Calculated properties

beta-trisilicon tetranitride, Pd atom occupying a Si lattice site, net magnetization 2 μB (q = 0), 3 μB (q = -1); r²SCAN (remark: the spin is unsure; a lower electronic state was found; such energies were too low in their lab check); vertical emission energy if radiative (electron capture at charge 0): 3.19 eV; vertical photoionization energy (electron release from charge -1): 4.49 eV; vertical emission energy if radiative (hole capture at charge -1): 0.50 eV; vertical photoionization energy (hole release from charge 0): 1.80 eV
rutile TiO2 [P42/mnm], Ag on Ti's site, net spin 1 μB at charge -2 and 0 μB at charge -3; HSE (remark: depends on the cell's size; such energies were too low in their lab check); vertical emission energy if radiative (electron capture at charge -2): 0.78 eV; vertical photoionization energy (electron release from charge -3): 2.42 eV